First-principles data

When Ba₂SrMg₂Bi₄ in C2/m, monoclinic is calculated with PET-OMAD-S (machine-learned potential), the shear modulus (Hill average) is 17.29 GPa, the Young's modulus (Hill average) is 42.81 GPa, the Poisson's ratio (Hill average) is 0.238, the longitudinal speed of sound in a polycrystal is 2.743 km/s, the transverse speed of sound in a polycrystal is 1.609 km/s and the elastic Debye temperature is 163.2 K.
We ran PBEsol on Ge₂Sn₃ in R3m, rhombohedral (+1.5% equibiaxial strain in (0001)) and found that its volume is 30.5 Å³/atom.
When CsRb₂InCl₄ in P2/m, monoclinic is calculated with r2SCAN+rVV10, the mean electron mass is 0.69 m_e.
When Mn₆GaSn₂Si₃ in Cmmm, orthorhombic is calculated with PBEsol, the net moment is 0.76 μB/atom.